First-principles data

r2SCAN gives a configurationally random alloy of MnxCo1−xSn2 (x = 0.5) in I4/mcm a mean magnitude of ms(Co) inside atomic spheres of 1.12 μ_B and a mean magnitude of ms(Mn) inside atomic spheres of 3.45 μ_B.

r2SCAN predicts that the hydrogen-zirconium pair (H(i)–Zr(Y)) in C-type yttrium oxide has a binding energy of the complex for Zr(Y)^• + H(i)^• -> (Zr(Y)–H(i))^•• (energy released on pairing) of -0.26 eV, a binding energy of the complex for Zr(Y)^• + H(i)′ -> (Zr(Y)–H(i))^× (energy released on pairing) of 0.29 eV, a binding energy of the complex for Zr(Y)^× + H(i)′ -> (Zr(Y)–H(i))′ (energy released on pairing) of 0.14 eV and a binding energy of the complex for Zr(Y)′ + H(i)′ -> (Zr(Y)–H(i))′′ (energy released on pairing) of -0.05 eV.

DD-RSH-CAM gives a native bismuth interstitial (Bi(i)) in Bi6TeO12 in R-3 an ε(+/3+) − Ev of 2.54 eV and an Ec − ε(+/3+) of 1.60 eV.

r²SCAN+rVV10 predicts that the (20-1) surface of Ag2RuO2F4 in C2/m (ending in 2 F over Ag, from the bulk band edges) has an ionization potential of 7.45 eV.

HSE06 predicts that the (11-1) Hg5CsCl11 surface in C2/m (terminated by half a plane of CsCl2 over Cl, from the bulk band edges) has an electron affinity (EA) of 3.60 eV.

r2SCAN gives the (11-20) Zn7CaO8 surface in P3m1 (terminated by CaZn3O4 over O, from the bulk band edges) an electron affinity (EA) of 3.55 eV.

r²SCAN with HSE06 band edges predicts that oxygen at the arsenic position (O(As)) in B2AsP in P-4m2 has a number of unpaired electrons per defect of charge +1 of 0.00, a number of unpaired electrons per defect of charge 0 of 1 and a number of unpaired electrons per defect of charge -1 of 0.00.

r2SCAN gives the (013) surface of Ba2La(CO3)3F in P21/m (ending in F over 4 O, from the bulk band edges) an electron affinity (EA) of 1.47 eV.

r²SCAN with HSE06 band edges gives O vacancy in SrNb2O4 in Pbcm (site 4d at 0.49 0.65 0.25) an E_ZPL (hole capture, initial charge -1) of 1.37 eV, a relaxation energy for hole capture in charge state -1 of 0.28 eV, a mean phonon energy Eph for capture of a hole by the -1 charge state of 47 meV, a lower bound to the Huang-Rhys S factor for hole capture at a centre in charge state -1 of 5.9, a classical barrier for nonradiative hole capture in charge state -1 of 1.08 eV and a photoluminescence peak energy for radiative recombination of a valence-band hole with the defect in charge state -1 of 1.09 eV.

r²SCAN+U gives a random alloy of Fe0.5Rh1.5O3 in R-3c an average iron–oxygen nearest-neighbour (NN) separation of 2.04 Å and an average rhodium–oxygen nearest-neighbour (NN) separation of 2.05 Å.

r²SCAN+rVV10 predicts that the (310) Ca3PI3 surface in I4_132 (terminated by half a plane of I over Ca) has a shift of the outer I atoms toward the vacuum, relative to the slab midplane of 0.09 Å.

HSE06 predicts that a native oxygen interstitial (O(i)) in GaNbO4 (gallium niobate) in C2/m has an ε(+/2+) − Ev of 0.98 eV, an Ec − ε(+/2+) of 4.14 eV, an ε(0/+) − Ev of 1.87 eV, an Ec − ε(0/+) of 3.25 eV, an ε(2-/0) − Ev of 3.01 eV and an Ec − ε(2-/0) of 2.11 eV.

r²SCAN+rVV10 with HSE06 band edges gives Sb on Ge's site in Ag2GeTeS2 in Imm2 (in the growth that favours it most) a formation energy E_f of the defect with charge +1 for a Fermi level at the top of the valence band of 0.44 eV, a formation energy E_f of the defect with charge 0 for a Fermi level at the top of the valence band of 1.00 eV and a formation energy E_f of the defect with charge -1 for a Fermi level at the top of the valence band of 1.82 eV.

r²SCAN+rVV10 gives a hole trapped by its own lattice distortion in Bi4Mg5Ba in P-3m1 (remark: no self-trapped carrier was found) a stabilisation energy of the self-trapped state of 0.00 eV.

PBE0 gives the antimony-gallium pair (Sb(Sn)–Ga(Sn)) in rutile tin dioxide in P4_2/mnm an ε(+/2+) − Ev of 0.41 eV and an ε(0/+) − Ev of 0.76 eV.

HSE06 gives a missing tellurium atom (v(Te)) in ordered Cd0.5Zn0.5Te in R3m (Wyckoff position 3a (0, 0, 0.62)) an ε(0/2+) − Ev of 0.54 eV, an Ec − ε(0/2+) of 1.15 eV, an ε(2-/0) − Ev of 1.67 eV and an Ec − ε(2-/0) of 0.01 eV.